First-principles data

Bi2FeGaO6 in R3 by r2SCAN+U -> largest longitudinal piezoelectric stress coefficient 5.23 C/m², largest longitudinal piezoelectric strain coefficient 143.1 pC/N, largest piezoelectric shear coefficient 280.9 pC/N, hydrostatic piezoelectric coefficient 28.8 pC/N, least principal strain coefficient in a field along the polar axis 5.5 pC/N, largest transverse coefficient e31,f of a clamped film 7.89 C/m²